orthorhombic Ag2Bi2Ca (space group Cmcm, orthorhombic) by r2SCAN meta-GGA => formation energy -0.3 eV per atom
triclinic Bi8O28PdSi7 (space group P1, triclinic) by HSE06 hybrid DFT => computed least direct gap 1.21 eV